a-InGaZnO$_{4}$, O atom (bonded to 1 Ga and 3 Zn; 3.23 Å from the defect) at an O vacancy holding one H (charge +1; as H on metal; the missing O was bonded to 2 In, 1 Ga and 1 Zn; nearest metals In at 2.0 Å, Zn at 2.1 Å, Ga at 2.2 Å, In at 2.8 Å and Zn at 3.2 Å) by HSE06 on r²SCAN geometries (remark: such values missed their lab check; a learned potential made the glass) -> quadrupole coupling C_Q of ¹⁷O 4.70 MHz